Task: estimate the GLLB-SC result for CdBe3S3Se in P3m1.
Answer: harmonic average of the effective mass of holes over crystal directions 0.774 m0